DFT results

Formula  Symmetry  Functional  Hole effective mass in the lightest direction [m₀]  Maximum eigenvalue of the hole effective-mass tensor [m₀]  Separation ΔE between the top valence band and the next lower band at the hole band edge [eV]  Minimum same-k energy spacing from the lowest conduction band to the next near the conduction band minimum in r²SCAN [eV]  Minimum energy spacing between the highest and second-highest valence bands near the band edge [eV]
calcium indium tin oxide CaIn2SnO6  #146  a calculation of effective masses (r2SCAN on HSE06's structure, without spin-orbit coupling)  2.72  4.42  0.23  3.95  0.04